Simulation summary

r2SCAN meta-GGA run on Mn₂NH (P-3m1) finished: formation enthalpy = -0.3 eV/atom
r2SCAN meta-GGA run on Li₂In (Cmcm) finished: formation enthalpy = -0.4 eV/atom
DFT (PBEsol) run on Sc₃AlB (Pm-3m) finished: formation enthalpy = -0.3 eV/atom
r2SCAN+rVV10 run on In₅N₃ (P3m1) finished: formation enthalpy = -0.1 eV/atom
r2SCAN meta-GGA run on ScTaNi₂Si₂ (Pmn2₁) finished: formation enthalpy = -0.8 eV/atom
r2SCAN+rVV10 run on AgAu2I3 (C2221) finished: formation enthalpy = -0.1 eV/atom
r2SCAN meta-GGA run on LiLaBe₄C₄ (P4/mmm) finished: formation enthalpy = -0.1 eV/atom
r2SCAN+rVV10 run on ThNF (R-3m) finished: formation enthalpy = -3.2 eV/atom
r2SCAN meta-GGA run on Ac₂ZnGeO₆ (Fm-3m) finished: formation enthalpy = -2.8 eV/atom
r2SCAN meta-GGA run on LiCa₂NTe (P4/mmm) finished: formation enthalpy = -1.3 eV/atom
r2SCAN+rVV10 run on NaAlI₄ (Pmn2₁) finished: formation enthalpy = -1.0 eV/atom
vdW-DF-cx run on YScSe₂I₂ (P2₁/m) finished: formation enthalpy = -1.6 eV/atom